Simulation summary

1. RuAl (No. 156), at the lattice parameters of AgAl: DFT (PBEsol) in-plane ρ0 × λ (⊥ c) 11.66 10⁻¹⁶ Ω m², (ρλ)_c 24.50 10⁻¹⁶ Ω m²
2. Al (No. 225), +1.5% biaxial strain parallel to (001): DFT (r2SCAN) in-plane ρ0 × λ (⊥ c) 5.226 10⁻¹⁶ Ω m², (ρλ)_c 5.525 10⁻¹⁶ Ω m²
3. Pd (No. 225), +0.75% biaxial strain parallel to (001): DFT (PBEsol) in-plane ρ0 × λ (⊥ c) 4.011 10⁻¹⁶ Ω m², (ρλ)_c 4.001 10⁻¹⁶ Ω m², elastic strain energy 0.836 meV/atom, mean in-plane stress σ∥ (positive = tensile) 1.117 GPa
4. beta-LiAl (No. 227), -2% biaxial strain parallel to (001): DFT (PBEsol) in-plane ρ0 × λ (⊥ c) 34.15 10⁻¹⁶ Ω m², (ρλ)_c 25.58 10⁻¹⁶ Ω m², elastic strain energy 2.557 meV/atom, mean in-plane stress σ∥ (positive = tensile) -1.563 GPa
5. HfIr3 (No. 221), +2.4% biaxial strain parallel to (001): DFT (LDA) in-plane ρ0 × λ (⊥ c) 8.107 10⁻¹⁶ Ω m², (ρλ)_c 7.203 10⁻¹⁶ Ω m², elastic strain energy 22.73 meV/atom, mean in-plane stress σ∥ (positive = tensile) 10.26 GPa
6. VNbN2 (P-6m2), on the lattice of HfNbN2: DFT (r2SCAN) in-plane ρ0 × λ (⊥ c) 23.93 10⁻¹⁶ Ω m², (ρλ)_c 19.50 10⁻¹⁶ Ω m²
7. TaNi2 (I4/mmm): DFT (PBEsol) in-plane ρ0 × λ (⊥ c) 12.13 10⁻¹⁶ Ω m², (ρλ)_c 15.12 10⁻¹⁶ Ω m²
8. hexagonal close-packed Y, P = 1.5 GPa: DFT (PBEsol) in-plane ρ0 × λ (⊥ c) 13.18 10⁻¹⁶ Ω m², (ρλ)_c 5.839 10⁻¹⁶ Ω m²
9. MoW2 (No. 139): DFT (r2SCAN) in-plane ρ0 × λ (⊥ c) 8.073 10⁻¹⁶ Ω m², (ρλ)_c 7.763 10⁻¹⁶ Ω m²
10. Rb (Im-3m), +1.6% biaxial strain in the (001) plane, other dimensions held: PBE+SOC in-plane ρ0 × λ (⊥ c) 22.80 10⁻¹⁶ Ω m², (ρλ)_c 22.94 10⁻¹⁶ Ω m², elastic strain energy 1.704 meV/atom, mean in-plane stress σ∥ (positive = tensile) 0.238 GPa
11. beta-Sn, P = 6 GPa: DFT (PBE) in-plane ρ0 × λ (⊥ c) 7.641 10⁻¹⁶ Ω m², (ρλ)_c 8.895 10⁻¹⁶ Ω m²
12. Cu (No. 225), -2.25% biaxial strain parallel to (001): DFT (r2SCAN) in-plane ρ0 × λ (⊥ c) 6.550 10⁻¹⁶ Ω m², (ρλ)_c 6.372 10⁻¹⁶ Ω m², mean in-plane stress σ∥ (positive = tensile) -4.476 GPa
13. RhAgCu2 (No. 156): DFT (r2SCAN) in-plane ρ0 × λ (⊥ c) 6.549 10⁻¹⁶ Ω m², (ρλ)_c 12.79 10⁻¹⁶ Ω m²
14. TaAl (No. 123): DFT (PBE) in-plane ρ0 × λ (⊥ c) 15.69 10⁻¹⁶ Ω m², (ρλ)_c 9.294 10⁻¹⁶ Ω m²
15. HfMoC (P3m1): DFT (r2SCAN) in-plane ρ0 × λ (⊥ c) 29.40 10⁻¹⁶ Ω m², (ρλ)_c 38.65 10⁻¹⁶ Ω m²
16. WVN (No. 129): DFT (PBEsol) in-plane ρ0 × λ (⊥ c) 5.848 10⁻¹⁶ Ω m², (ρλ)_c 48.74 10⁻¹⁶ Ω m², Poisson's ratio (Hill) 0.287, polycrystalline longitudinal elastic wave velocity vl 6.538 km s⁻¹, transverse elastic wave velocity in the polycrystal 3.575 km s⁻¹, ΘD (elastic) 535.8 K